At the rSCAN level, a (100) slab of t-HfO$_2$ (film thickness 3.6 Å) (remark: doubtful: it includes the strain energy of another functional's geometry) shows a surface energy σ of 1.1 J m⁻². At the PBE level, a (110) slab of Nb1 P1 (I4$_1$md) (film thickness 8.2 Å) (remark: doubtful: it includes the strain energy of another functional's geometry) shows a surface energy σ of 2.2 J m⁻². According to PBE, a (111) slab of CaF2-type NiSi$_2$ (film thickness 12.4 Å) (remark: doubtful: it includes the strain energy of another functional's geometry) has a surface energy σ of 1.0 J m⁻². At the PBE level, a (11$\bar{2}$0) slab of Al3 Ir1 (P6$_3$/mmc) (film thickness 6.4 Å) shows a surface energy σ of 1.3 J m⁻². At the PET-MAD-S 1.6 (machine-learned potential) level, the (010) surface of Cd3SSeTe (Imm2) (11.1 Å film) shows a surface energy σ of 0.3 J m⁻². At the PET-OMat-S (machine-learned potential) level, a (11$\bar{2}$0) slab of w-BN (film thickness 6.4 Å) shows a surface energy σ of 2.3 J m⁻². At the PBEsol level, a (001) slab of orthorhombic Co$_2$P (film thickness 9.8 Å) shows a surface energy σ of 2.3 J m⁻². At the PBEsol level, a (100) slab of In1 N4 Sc2 Y1 (I$\bar{4}$m2) (film thickness 11.5 Å) shows a surface energy σ of 1.1 J m⁻². According to r2SCAN, a (10$\bar{1}$1) slab of N3 Ta2 V1 (P$\bar{6}$2m) (film thickness 4.8 Å) (remark: doubtful: it includes the strain energy of another functional's geometry) has a surface energy σ of 2.4 J m⁻². According to LDA, the (0001) surface of D019 Ti3Ga (P63/mmc) (11.5 Å film) (remark: doubtful: it includes the strain energy of another functional's geometry) has a surface energy σ of 2.3 J m⁻². At the optB88-vdW level, a (100) slab of Mo4 Re1 (C2/m) (film thickness 6.4 Å) (remark: doubtful: it includes the strain energy of another functional's geometry) shows a surface energy σ of 3.4 J m⁻². According to MACE-MPA-0 (machine-learned potential), the (111) surface of Ni (Fm-3m) (8.1 Å film) has a surface energy σ of 2.6 J m⁻². Experimentally, Ni (Fm-3m) has a mean surface energy of 1.9 J/m². According to PBE, a (110) slab of B2 FeRh (film thickness 17.0 Å) has a surface energy σ of 1.9 J m⁻². At the PET-OMat-S (machine-learned potential) level, a (010) slab of marcasite FeTe$_2$ (film thickness 9.1 Å) shows a surface energy σ of 0.7 J m⁻². At the r2SCAN level, a (001) slab of rock-salt CdO (film thickness 4.7 Å) shows a surface energy σ of 0.8 J m⁻². In experiments on CdO (Fm-3m), the mean surface energy is 0.5 J/m² (rough surface enthalpy from heat of dissolution of powder, heat of solution calorimetry). According to LDA, a (010) slab of C2 Hf1 Nb1 (Pmmn) (film thickness 9.1 Å) (remark: doubtful: it includes the strain energy of another functional's geometry) has a surface energy σ of 1.9 J m⁻².